DFT results

Within r2SCAN, tetragonal Ti₅ZnGa₂(100) surface (I4/mmm) (4.0 Å thick) is found to have a ⟨dNN⟩ of 2.669 Å, a geometric slab thickness excluding atomic radii of 2.082 Å and a min. internuclear distance of 2.595 Å. Within r2SCAN, tetragonal Ti₂NbCN₂(110) surface (I4mm) (8.6 Å thick) is found to have a ⟨dNN⟩ of 2.074 Å, a geometric slab thickness excluding atomic radii of 6.720 Å and a min. internuclear distance of 1.981 Å. rhombohedral Co₇Pt₆(10-11) surface (R-3m) (4.0 Å thick) was studied in r2SCAN, where its ⟨dNN⟩ equals 2.431 Å, its geometric slab thickness excluding atomic radii equals 3.164 Å and its min. internuclear distance equals 2.307 Å. Within HSE06, monoclinic ordered Ga₀.₄Al₀.₆N(100) surface (C2/m) (9.8 Å thick) is found to have a ⟨dNN⟩ of 1.963 Å, a geometric slab thickness excluding atomic radii of 9.431 Å and a min. internuclear distance of 1.851 Å. The (001) surface of RbO3 (P21/c) (7.4 Å film) was studied in PBEsol, where its ⟨dNN⟩ equals 1.717 Å, its geometric slab thickness excluding atomic radii equals 6.087 Å and its min. internuclear distance equals 1.314 Å. A (101) film of RuIrCu (about 10 Å thick, with Ni for the outermost Cu) was studied in PBEsol, where its ⟨dNN⟩ equals 2.529 Å, its separation of the outermost nuclei along the surface normal equals 9.264 Å and its nearest-neighbour distance from a substitution site to the rest of the slab equals 2.430 Å. Within r2SCAN, orthorhombic BaNi₂Si(100) surface (Pmmn) (4.0 Å thick) is found to have a ⟨dNN⟩ of 2.465 Å, a geometric slab thickness excluding atomic radii of 2.732 Å and a min. internuclear distance of 2.217 Å. tetragonal Zr₄AlAs(101) surface (P4/mcc) (6.3 Å thick) was studied in r2SCAN, where its ⟨dNN⟩ equals 2.760 Å, its geometric slab thickness excluding atomic radii equals 4.914 Å and its min. internuclear distance equals 2.683 Å. Within r2SCAN, trigonal HfZrCTe(11-20) surface (P-3m1) (5.2 Å thick) is found to have a ⟨dNN⟩ of 2.405 Å, a geometric slab thickness excluding atomic radii of 4.674 Å and a min. internuclear distance of 2.187 Å. tetragonal YZr₄N₄(001) surface (I4/m) (9.1 Å thick) was studied in r2SCAN, where its ⟨dNN⟩ equals 2.207 Å, its geometric slab thickness excluding atomic radii equals 6.994 Å and its min. internuclear distance equals 2.135 Å. Within r2SCAN, the (010) surface of Ti3AuAl2 (Cmmm) (5.9 Å film) is found to have a ⟨dNN⟩ of 2.744 Å, a geometric slab thickness excluding atomic radii of 3.876 Å and a min. internuclear distance of 2.734 Å. Within HSE06, orthorhombic CsGaBr₄(001) surface (Pnma) (10.0 Å thick) is found to have a ⟨dNN⟩ of 2.580 Å, a geometric slab thickness excluding atomic radii of 9.048 Å and a min. internuclear distance of 2.303 Å. Within PBEsol, a (110) surface slab of NbVMn₂ (approximately 10 Å thick, with Co on the outermost Mn sites) is found to have a ⟨dNN⟩ of 2.459 Å, a separation of the outermost nuclei along the surface normal of 8.543 Å and a nearest-neighbour distance from a substitution site to the rest of the slab of 2.385 Å. rhombohedral CdGaAsS(11-20) surface (R3m) (16.2 Å thick) was studied in HSE06, where its ⟨dNN⟩ equals 2.406 Å, its geometric slab thickness excluding atomic radii equals 14.65 Å and its min. internuclear distance equals 2.259 Å. Within r2SCAN, orthorhombic CdHg₂SeTe₂(010) surface (Cmc2₁) (11.7 Å thick) is found to have a ⟨dNN⟩ of 2.698 Å, a geometric slab thickness excluding atomic radii of 9.682 Å and a min. internuclear distance of 2.552 Å. tetragonal Ru₂CoAl₃(100) surface (P4/nmm) (4.1 Å thick) was studied in PBEsol, where its ⟨dNN⟩ equals 2.489 Å, its geometric slab thickness excluding atomic radii equals 2.491 Å and its min. internuclear distance equals 2.471 Å. Within PBEsol, a (10-10) surface slab of SrMgAg₂Ga₂ (approximately 12 Å thick, with Zn on the outermost Ag sites) is found to have a ⟨dNN⟩ of 2.734 Å, a separation of the outermost nuclei along the surface normal of 10.36 Å and a nearest-neighbour distance from a substitution site to the rest of the slab of 2.476 Å. Within r2SCAN, tetragonal Fe₂Pt₃Ni(110) surface (P4/mmm) (3.8 Å thick) is found to have a ⟨dNN⟩ of 2.546 Å, a geometric slab thickness excluding atomic radii of 2.004 Å and a min. internuclear distance of 2.344 Å. tetragonal VMoTaO₆(100) surface (P-42₁m) (9.5 Å thick) was studied in r2SCAN, where its ⟨dNN⟩ equals 1.889 Å, its geometric slab thickness excluding atomic radii equals 9.760 Å and its min. internuclear distance equals 1.790 Å. tetragonal MoRh₃Zn₂(110) surface (P4/mmm) (6.0 Å thick) was studied in r2SCAN, where its ⟨dNN⟩ equals 2.577 Å, its geometric slab thickness excluding atomic radii equals 4.293 Å and its min. internuclear distance equals 2.550 Å. monoclinic Hf₂Ti₂N₃(001) surface (C2/m) (5.1 Å thick) was studied in r2SCAN, where its ⟨dNN⟩ equals 2.077 Å, its geometric slab thickness excluding atomic radii equals 3.403 Å and its min. internuclear distance equals 1.977 Å. Within HSE06, the (100) surface of Pb5Se2Te3 (Immm) (4.4 Å film) (remark: doubtful: the cells may differ in a second way, such as a distortion that only some of them made, so their differences needn't come from the stated change) is found to have a ⟨dNN⟩ of 2.899 Å and a min. internuclear distance of 2.802 Å. Within r2SCAN, the (001) surface of ZrMoSi (Pnma) (12.3 Å film) is found to have a ⟨dNN⟩ of 2.588 Å, a geometric slab thickness excluding atomic radii of 10.71 Å and a min. internuclear distance of 2.494 Å. Within HSE06+D3, a two-dimensional structure of monoclinic In₂Sb₄Te₉ (Cm) (1 monolayer) is found to have a ⟨dNN⟩ of 2.964 Å, a separation of the outermost nuclei along the surface normal of 7.206 Å and a lattice constant a of 7.342 Å.